polar o-phase (Pca21) Hf0.5Zr0.5O2 (111) film with 5 layers of metal ions and vacuum on both sides, P ∥ c, alternating Hf/Zr planes, 2 H2O(ads)/45 Å² on each face by r2SCAN+rVV10 (remark: not checked against measurements) -> mean cation–O bond length for 3-coordinate O on the negatively polarized surface 2.12 angstrom, mean QTAIM charge of O coordinated by 3 cations at the negative-polarization surface -1.32 e, mean cation–O bond length for 4-coordinate O on the negatively polarized surface 2.18 angstrom, mean QTAIM charge of O coordinated by 4 cations at the negative-polarization surface -1.35 e, d_avg(OH–cation) for 1-coordinate OH at the negative polar surface 2.03 angstrom, average Bader charge of OH coordinated to 1 cation on the negatively polarized surface -0.65 e
a free-standing (-111) film of 8 cation layers cut from monoclinic (P21/c) ZrO2, with 4 H2O taken up on each face per 44 Å² cell by r2SCAN+rVV10 (remark: not checked against measurements; some molecules are loosely bound and turn easily; sensitive to the arrangement of H) -> mean cation–O bond length for 3-coordinate O on the lower-vacuum-level side 2.13 angstrom, average Bader charge QB of oxygen with 3 neighbouring cations at the face where the vacuum level is lower -1.32 e, mean cation–O bond length for 4-coordinate O on the lower-vacuum-level side 2.20 angstrom, average Bader charge QB of oxygen with 4 neighbouring cations at the face where the vacuum level is lower -1.36 e, mean bond length of OH with 1 nearest-neighbour cation at the face of lower vacuum energy 2.17 angstrom, mean Bader charge on OH coordinated to 1 cation on the lower-vacuum-level side -0.69 e
polar o-phase (Pca21) HfO2 (011) film with 8 layers of metal ions and vacuum on both sides, polar axis ∥ c, biaxial strain ε = +3%, uncapped, P+ and P− faces as in the as-cut film by r2SCAN+rVV10 (remark: not checked against measurements; the film left that phase as it relaxed, and what it became depends on the search) -> average M–O_3c bond length on the positive polar face 2.17 angstrom, mean Bader charge of 3-coordinate oxygen at the positively polarised face -1.32 e